Calculated properties

compound; space group; case; functional; calculated direct gap E_g,dir [eV]
HfGeSi2O8; P3m1, no. 156; 1.5 GPa; HSE06@PBE; 6.029
GaAl2P3; Cc, no. 9; under biaxial strain of +2.4% in the (010) plane; HSE06@PBE; 2.724
GaHf2NbO8; I-4, no. 82; -; HSE06@PBE; 5.295
calcite-type aluminum orthoborate; -; -; HSEsol; 7.932
BaSrHf2O6; I-42m, no. 121; -; GGA-PBE; 3.996
cristobalite-type boron phosphate; I-4, no. 82; -; GW (G0W0@PBE); 10.70
CdMgSn2O6; R3, no. 146; (11-20) biaxial strain, ε_∥ = +2.4%, ε_⊥ = 0; r²SCAN+D3(BJ); 2.018
Li6O2ClBr; P4/mmm; +2% biaxial strain in the (001) plane, other dimensions held; HSE06@PBE; 6.124